r2SCAN run on amorphous In-Ga-Zn-O (In:Ga:Zn = 1:3:6), 11 non-hydroxyl O atoms (those within 4 Å of the defect) at interstitial H (charge +1; as a hydroxyl; nearest metals Zn at 2.5 Å, Zn at 2.5 Å, In at 2.7 Å, Ga at 2.9 Å and Zn at 3.0 Å) (remark: not checked against measurements; a learned potential made the glass; the structure isn't a minimum in HSE06; without the cell's charged background, about 0.2 eV higher per unit of positive charge) finished: mean O 1s ΔBE (initial state, same atoms, defective minus defect-free) = 0.12 eV
r2SCAN run on InGaZnO4 quenched into the amorphous state at 3 K ps⁻¹, In atom (neighbours O at 2.06, 2.09, 2.22, 2.23, 2.26 and 2.26 Å; nearest metal Ga at 3.02 Å; 2.8 Å from the defect) at interstitial H (charge +1; as a hydroxyl; nearest metals Ga at 2.5 Å, Zn at 2.7 Å, Zn at 2.7 Å, In at 2.8 Å and Zn at 2.8 Å) (remark: such values missed their lab check, which had only other elements; a learned potential made the glass) finished: ¹¹⁵In NMR quadrupolar coupling parameter C_Q = -277 MHz, electric field gradient asymmetry parameter = 0.28
transition-state theory on RPBE//r2SCAN+rVV10 run on H-terminated Si(100)-(2×1) with one H per dimer atom, reaction Si-H* + SiHCl3 → Si-SiHCl2* + HCl (ligand exchange on a hydrogen-ended surface), surface cell area 1.18 nm² (remark: not checked against measurements) finished: log10 of the rate in s⁻¹ per unoccupied site for gas-phase reactant at 1 Torr crossing the barrier at 100 °C = -33.9, log10 of the rate in s⁻¹ per unoccupied site for gas-phase reactant at 1 Torr crossing the barrier at 200 °C = -26.4, log10 of the rate in s⁻¹ per unoccupied site for gas-phase reactant at 1 Torr crossing the barrier at 300 °C = -21.5, log10 of the rate in s⁻¹ per unoccupied site for gas-phase reactant at 1 Torr crossing the barrier at 400 °C = -17.9
rev-vdW-DF2 run on Mo(NH)I2* → MoI2* + NH* on the Mo/N-terminated β-Mo2N(001) surface (remark: this method missed its lab check; the program warned about an electronic state) finished: intrinsic activation energy of the surface step, from the adsorbed reactant = 0.74 eV
r2SCAN+rVV10//rev-vdW-DF2 run on the reaction CoH* → Co* + H* on Al/Co-terminated CoAl(110) (remark: this method puts whole depositions too far uphill; the energy of spin polarization is rev-vdW-DF2's; the program warned about an electronic state; the slab's lower magnetic state isn't used) finished: reaction energy with each species adsorbed separately = -0.35 eV
PBEsol ΔSCF on r2SCAN+rVV10 geometries run on clean Cu(111), C atom (in C6H15InN; bonded to 2 H and 2 C) of reacted (3-dimethylaminopropyl)dimethylindium (split into C6H15InN (on Cu) and CH3 (on Cu)), coverage 1.14 × 10¹⁴ cm⁻² (remark: its lab check passed, but had no case like this; other products may be lower) finished: C 1s core-level binding energy relative to EF (calibrated against one experimental peak) = 284.65 eV
PBEsol run on TiAl in P4/mmm, randomly placed interstitial O atoms, 11.8 per 100 lattice sites finished: typical spacing from one oxygen atom to the closest other oxygen atom = 2.96 Å, typical nearest-neighbor distance from O to Al = 1.84 Å, typical nearest-neighbor distance from O to Ti = 2.05 Å, typical spacing from one aluminum atom to the closest other aluminum atom = 2.78 Å, typical nearest-neighbor distance from Al to Ti = 2.79 Å, typical spacing from one titanium atom to the closest other titanium atom = 2.78 Å
binary-encounter-Bethe (BEB) theory on Hartree-Fock orbitals with an ωB97M-V threshold run on gaseous Ni(dmap), name: (1-dimethylamino-2-propoxo)nickel (remark: not checked against measurements; Hartree-Fock's electronic state may differ from DFT's) finished: σ_max (total electron-impact ionization) = 18.3 Å², position of the maximum in the electron ionisation cross-section = 84 eV
BEEF-vdW on rev-vdW-DF2 geometries run on pristine (101) face of TiO2 in the anatase structure, ordered monolayer of the phosphonic acid C11H25O4P (R-PO(OH)2 → RPO3H* + H*, R = 11-hydroxyundecyl, H* on a surface anion), surface density 2.58 molecules per nm², 1 in each cell (remark: not checked against measurements) finished: per-molecule reaction energy ΔEr (from the uncoated surface and gaseous reactant, ΔEr < 0 favorable) = -2.37 eV
r2SCAN run on bixbyite indium oxide in Ia-3, carbon–carbon defect pair (C_O–C_O), charge +4, C1 symmetry, local vibrational mode: the 4th highest of 6 found about its light atoms (remark: its lab check passed, but had no case like this; further local modes may be missing) finished: harmonic wavenumber = 815 cm-1, harmonic frequency with both ¹²C atoms of the defect replaced by ¹³C = 788 cm-1
PBE0-D3(BJ)//ωB97X-D3(BJ) run on gas-phase dissociation PhEt → Ph + C2H5, parent molecule: ethylbenzene (remark: not checked against measurements) finished: BDE at 0 K = 4.20 eV
r2SCAN run on interstitial O in amorphous In-Ga oxide (In:Ga = 2:1), at a site where it rests at charge 0 as a peroxide ion, with O bonded to Ga at 1.90 Å, In at 2.28 Å, and O bonded to Ga at 1.89 Å, In at 2.48 Å (remark: a learned potential made the glass; not checked against measurements, and a related check on crystals missed; the RPA puts such levels lower in energy; one site in one model) finished: (0/2-) defect level below the bottom of the conduction band = 0.59 eV
PBEsol (partly with r2SCAN force constants) + T-matrix and Boltzmann transport run on monoclinic gallium oxide, magnesium incorporated on the gallium sublattice, octahedral Ga site, -1 charge state, phonon-carrier scattering neglected, defect concentration 1×10²⁰ cm⁻³, 300 K, RTA (remark: the same calculation in r2SCAN missed its lab check on dopants that give free carriers; the defect's scattering is probably a little low) finished: phonon frequency at 50% thermal conductivity accumulation = 2.2 THz, mean free path below which phonons carry 50% of the heat = 76 nm
HSE06 on r2SCAN geometries run on amorphous In-Ga-Zn-O (In:Ga:Zn = 2:2:1), O atom (bonded to 2 In and 1 Zn at 1.92 to 2.08 Å), defect-free quenched configuration #4 (remark: such values missed their lab check; a learned potential made the glass) finished: nuclear quadrupole coupling constant C_Q of ¹⁷O = 4.97 MHz
r2SCAN+rVV10 run on bare C54-TiSi2(001), C atom (in C3H9Si; bonded to 3 H and Si; one of 2 alike) of reacted SiHMe3 (split into C3H9Si (on Si and Ti) and H (on Si and Ti)), coverage 0.64 per nm² (remark: the thin slab distorts; the surface is metastable, as it has a lower form; other products may be lower) finished: C–H bond length = 1.09 Å, C–Si bond length = 1.88 Å, height above the topmost non-hydrogen atom of the adsorbate-free surface = 3.3 Å
CCSD(T)//ωB97X-D3(BJ) run on the gas-phase ion-pair formation e⁻ + BCl2(NH3) → BCl(NH3)⁺ + Cl⁻ + e⁻ (remark: not checked against measurements) finished: thermochemical threshold Eth(0 K) = 7.35 eV
PBEsol on HSE06 geometries run on wurtzite aluminum nitride, aluminum on the nitrogen site, charge -1, spin 1/2, about Cs symmetry, nucleus: N with 4 Al at 1.84 to 1.90 Å, 3.21 Å from the atom with the most spin, mean of 2 alike finished: a_iso(¹⁴N) = 3.60 MHz, axial part b of the ¹⁴N hyperfine interaction (A∥ = a_iso + 2b) = 0.68 MHz, ¹⁴N quadrupole coupling constant e²qQ/h = -0.79 MHz, site spin magnetisation (Voronoi-cell integration) = 0.014 electrons
r2SCAN on r2SCAN+rVV10 geometries run on β-Si3N4(0001) with 6.0 NH2 and 6.0 NH per nm², C atom (in C6H18HfN3; bonded to 3 H and N; one of 6 alike) of the adsorbed product of the step N-H* + HfCp(NMe2)3 → N-Hf(NMe2)3* + CpH, coverage 0.67 per nm² (remark: the product may have lower forms) finished: ground-state q_Bader(C) = 0.36 e, Q_Bader of C (final state, incl. core-hole charge) = -0.77 e, adsorbate's uptake of Bader electrons in response to core ionisation (overstates the charge transfer) = 0.11, full span of initial-state C 1s XPS shifts within the set of like atoms (highest − lowest) = 0.40 eV
ωB97M-V//ωB97X-D3(BJ) run on gas-phase dissociative electron attachment e⁻ + Mg(SMe)2 → Mg(SMe)⁻ + SMe (remark: not checked against measurements) finished: thermochemical threshold Eth(0 K) = 1.81 eV
PBEsol run on L10 PtZn in P4/mmm (remark: not checked against measurements) finished: electron-phonon coupling constant λ = 0.149, λtr (∥ a) = 0.142, λtr along the c axis = 0.170, Allen-Dynes logarithmic average phonon frequency = 12.1 meV
r2SCAN+rVV10 run on initially bare Pt(111), after adsorbing 7.5 O per nm², 0.80 nm² cell (remark: a rebuilt layer, which a real surface needn't reach; r2SCAN+rVV10's magnetism here may be an artefact; this method missed its lab check on level shifts) finished: work function Φ = 6.30 eV, work function change relative to the unmodified surface = 0.51 eV
r2SCAN+rVV10 run on polar orthorhombic Hf0.5Zr0.5O2 doped with 3.12% Ca (cation-site basis) with both compensating (1.56%) and uncompensated (1.56%) vacancies on the O sites, fully relaxed, single Zr16Hf15CaO62 SQS finished: mean atomic charge of Ca from Bader analysis = 1.58 e, mean atomic charge of Hf from Bader analysis = 2.73 e, mean atomic charge of Zr from Bader analysis = 2.61 e, mean atomic charge of O from Bader analysis = -1.36 e
RPBE ΔSCF on r2SCAN+rVV10 geometries run on O/TiN(111) (1 ML in bulk-continuation N sites, 1/3 of the O present as OH), C atom (in C6H16N, which has no bond to the surface; bonded to 2 H, N and C; one of 3 alike) of reacted NEt3 (turned into C6H16N (with H from the slab, with no bond to the surface)), coverage 1.08 × 10¹⁴ cm⁻² (remark: its lab check passed, but had no case like this; an idealized termination; other products may be lower; the hole is probably overscreened in this small cell; a charge-transfer final state, so the main line may lie higher) finished: C 1s core-level binding energy relative to EF (calibrated against one experimental peak) = 287.71 eV
r2SCAN run on ruthenium in Fm-3m, intrinsic stacking fault (ISF) on (111), ε⊥ = +3% (tension positive), energies as enthalpies at the resulting constant normal stress (remark: rough) finished: normal displacement across the fault (positive for expansion) = -0.10 Å